Computed values

| compound | case | functional | remark | result |
|---|---|---|---|---|
| one O atom on free-standing monolayer 1H-MoS2 with two S vacancies, one in each face and as close as they can be | - | transition-state theory on HSE06-D3(BJ) on r2SCAN+rVV10 geometries | not checked against measurements; bonds of the sheet break open; only between two bound sites, not for getting free; assumes that the spin changes freely; leaving the opening costs more; rough, by a factor of ten or more; no tunnelling | log10 of the jump frequency in s⁻¹ from the landing site over the through-membrane barrier at 25 °C -3.4; log10 of the jump frequency in s⁻¹ from the landing site over the through-membrane barrier at 400 °C 5.8 |
| single He atom on suspended single-layer h-BN containing a double vacancy | - | transition-state theory on r2SCAN+rVV10 | not checked against measurements; rough, by a factor of ten or more; no tunnelling | base-10 logarithm of the membrane-crossing rate per opening in s⁻¹ from the gas phase at 1 bar and 25 °C -19.1; log10 of the permeation rate prefactor (s⁻¹ per pore, from the gas phase at 1 bar, 25 °C) 6.1; base-10 logarithm of the membrane-crossing rate per opening in s⁻¹ from the gas phase at 1 bar and 400 °C -4.7; log10 of the permeation rate prefactor (s⁻¹ per pore, from the gas phase at 1 bar, 400 °C) 6.5 |
| one F atom on freestanding h-BN monolayer with a Stone–Thrower–Wales defect | the relaxed defect's two sides differ, and one is called the upper | transition-state theory on RPBE-D3(0) on r2SCAN+rVV10 geometries | not checked against measurements; bonds of the sheet break open; the atom heals the defect; rough, by a factor of ten or more; no tunnelling | lg k (s⁻¹) for through-sheet crossing from the site reached on landing from above, 25 °C -49.3; lg k (s⁻¹) for through-sheet crossing from the site reached on landing from above, 400 °C -14.9 |